Crystal & Space group & System & Method & Result \\
\hline
Pt2Al3 & P-3m1 & +1% uniaxial strain along [0001] & PBEsol & density of states within about 0.2 eV of the Fermi energy 0.171 states/eV per atom; Drude plasma energy ħω_p averaged over directions 5.402 eV; unscreened plasma energy in the basal plane 5.870 eV; Drude plasma frequency for light polarized along c 4.315 eV; orientation-averaged ρλ product 17.35 10⁻¹⁶ Ω m²; (ρλ)_ab 14.67 10⁻¹⁶ Ω m² \\
sodium bromide & Fm-3m & on the lattice of NaCl & WC & effective mass of electrons 0.29 m_0 \\